Simulation summary

crystal, symmetry, system, functional, refractive index at 589 nm including excitonic effects, measured
tetragonal ScCa₂O₃Cl, P4/nmm, -, HSE06+BSE, 2.033, -
cubic C, Fd3̄m, uniaxially strained by -1% along [110], HSE06+BSE, 2.515, "unstrained C (diamond, Fd-3m): refractive index = 2.4 (293 K)"
YTlSe2, P63/mmc, "+2% biaxial strain in the (0001) plane, other dimensions held", HSE06+BSE, 3.179, -
rhombohedral CaSrO₂, R3̄m, (112̄0)-plane biaxial strain: -3%, HSE06+BSE, 2.034, -
cubic SnCa₆O₈, Fm3̄m, -, HSE06+BSE, 1.872, -
rhombohedral AlBN₂, R3m, (0001)-plane biaxial strain: +3%, HSE06+BSE, 2.307, -
tetragonal AlGaBaSe₄, P4/nbm, (001)-plane biaxial strain: -0.75%, HSE06+BSE, 2.612, -
cubic TaCsO₃, Pm3̄m, -, HSE06+BSE, 2.619, -